{"formula": "L21 ScPt2In", "xc": "r²SCAN+rVV10", "volume [Å³ per atom]": 17.3}
{"formula": "trigonal LiCdVF6", "sg": "P-31c", "xc": "HSE06 hybrid DFT", "volume [Å³ per atom]": 12.3}
{"formula": "monoclinic Sc2GeTe4", "sg": "C2/m", "xc": "r²SCAN+rVV10", "volume [Å³ per atom]": 29.5}
{"formula": "tetragonal Fe2Co5Si", "sg": "P4/mmm", "xc": "r2SCAN meta-GGA", "volume [Å³ per atom]": 11.1}
{"formula": "rhombohedral Ni4As3SeS4", "sg": "R3", "xc": "r2SCAN meta-GGA", "volume [Å³ per atom]": 15.6}
{"formula": "triclinic CuV2O6", "sg": "P-1", "xc": "r²SCAN+U", "volume [Å³ per atom]": 12.2}
{"formula": "ZnIn2Te4", "sg": "I-4", "xc": "r²SCAN+rVV10", "volume [Å³ per atom]": 33.4}
{"formula": "zinc-blende BeS", "sg": "F-43m", "xc": "r2SCAN meta-GGA", "volume [Å³ per atom]": 14.4}